Simulation summary

r2SCAN on r2SCAN+rVV10 geometries predicts that Se-doped 2H-MoTe₂ (P63/mmc) with 1% of Te sites substituted (2.6×10²⁰ cm⁻³) (bulk layered crystal, periodic array of neutral dopants, at the undoped r2SCAN+rVV10 lattice, no spin-orbit coupling) (remark: not checked against measurements) has a separation of the K conduction valley above the conduction band edge in the pristine host of 0.138 eV, a doping-induced change in the K conduction-valley energy relative to the CBM of -0.010 eV, a depth of the valence valley at K below the valence band edge in the undoped host of 0.071 eV and a change on doping in the depth of the valence valley at K below the valence band edge of 0.006 eV.
LAK on r2SCAN+rVV10 geometries gives Ru-doped 2H-MoTe₂ (P63/mmc) with 4.17% of Mo sites substituted (5.4×10²⁰ cm⁻³) (bulk layered crystal, periodic array of neutral dopants, at the undoped r2SCAN+rVV10 lattice, site symmetry mm2, no spin-orbit coupling) (remark: not checked against measurements; another form is close in energy, and other methods may prefer it) a separation of the K conduction valley above the conduction band edge in the pristine host of 0.172 eV, a doping-induced change in the K conduction-valley energy relative to the CBM of -0.035 eV, a depth of the valence valley at K below the valence band edge in the undoped host of 0.025 eV and a change on doping in the depth of the valence valley at K below the valence band edge of 0.001 eV.